TASK gives C on O's site near the interface of amorphous Al2O3 on β-Ga2O3(-201) (0.8 Å from interface 1 on the β-Ga2O3 side) (remark: one site in one model; includes a wider rearrangement of the stack; the same calculation in HSE06 missed its lab check) an E(+4/0) − E_V(β-Ga2O3) of 2.12 eV.